In the lab, Al0.5In0.5N (alloy, wurtzite, P63mc) shows an optical gap of 2.56 eV (film, sputtered on sapphire, degenerate n-type 10^20-10^21 cm-3, Burstein-Moss shifted). Calculations on InAlN2(11-20) (space group P3m1, #156) (t_film = 9.9 Å) with HSE06@PBE yield a calculated direct band gap of 2.079 eV.

Calculations on a neutral Cd vacancy (next to 2 S and 2 Se) in Cd3ZnS2Se2 (space group P1, #1) (32 atoms per supercell) with PBE+D3(BJ) (remark: doubtful: the moment doesn't fit the electron count, so bands are partly filled on this k-mesh) yield a net magnetic moment of the simulation cell (spin only) of 0.899 μB and a max. atomic spin moment m_s of 0.153 μB.